Calculated properties

crystal & space group & theory & result & experiment \\
\hline
Mn(HF$_{2}$)$_{2}$ & Fddd & r2SCAN+U+rVV10 & calculated minimum direct band gap 5.38 eV & - \\
Tl$_{2}$SnF$_{6}$ & P$\bar{3}$m1 & DFT-r2SCAN & theoretical density 7.02 g/cm^3; ΔE vs. competing phases -56 meV/atom; E$_{coh}$ per atom 3.88 eV per atom & - \\
magnesium potassium phosphate (KMgPO$_{4}$) & I$\bar{4}$ & DFT-HSE06 & calculated E$_{g}$ 6.52 eV & - \\
EuZrSiO$_{5}$ & C2/c & r2SCAN+U, with Eu²⁺ and U = 5 eV & E$_{g}$ (r2SCAN+U, 4f electrons included) 2.31 eV & - \\
Li3Cr3V2S8 & P-3m1 & DFT-r2SCAN & average volume per atom 15.5 Å^3/atom & - \\
CaPd$_{2}$Ge$_{2}$ & P4/nmm & DFT-r2SCAN & average volume per atom 18.8 Å^3/atom & - \\
Pd3S4Br2 & C2/m & evGW0 & calculated E$_{g}$ 1.17 eV & - \\
YPaPt$_{2}$ & Fm$\bar{3}$m & DFT-r2SCAN & magnetic moment per atom 0.27 μB/atom & - \\
BaCaMn$_{2}$O$_{6}$ & C222$_{1}$ & DFT-PBEsol & formation energy from the elements -2.35 eV per atom & - \\
DyPbRh$_{4}$ & P6$_{3}$mc & DFT-r2SCAN & theoretical density 12.47 g/cm^3; density of states at the Fermi level 0.874 per eV per atom & - \\
Ta$_{3}$Co$_{2}$B$_{3}$Te & C2/m & r2SCAN+rVV10 & maximum on-site magnetic moment 1.37 Bohr magnetons; spontaneous magnetization 0.00 T; spin polarization ratio at the Fermi energy (absolute value) 0.0 %; energy gain of the FM state over the most stable alternative spin configuration -6 meV per magnetic atom & - \\
potassium iron disulfide (KFeS$_{2}$) & C2/c & DFT-HSE06 & calculated E$_{g}$ 2.43 eV & band gap 0.35 eV \\